First-principles data

r2SCAN gives PtAl2 [Fm-3m] (fluorite-type structure, in shear on (111) along [1-10], other stresses relaxed) (remark: past the first instability in r2SCAN) a shortest Al-Al distance (among the unstrained crystal's neighbours, at the highest stress) of 2.81 Å, a longest Al-Al distance (among the unstrained crystal's neighbours, at the highest stress) of 3.28 Å, a shortest Pt-Al distance (among the unstrained crystal's neighbours, at the highest stress) of 2.54 Å and a longest Pt-Al distance (among the unstrained crystal's neighbours, at the highest stress) of 2.58 Å.